formula; symmetry; system; method; remark; ΔE relative to the Fm-3m configuration [meV atom⁻¹]
tetragonal WMoO₆; #123; P4/mmm configuration, 33% heteroatomic pairs; r²SCAN+rVV10; doubtful: it includes the strain energy of another functional's geometry; -0.954